DFT results

We ran r2SCAN+rVV10 on PbB2HfSe6 [#148] and found that its formation energy is -0.56 eV per atom.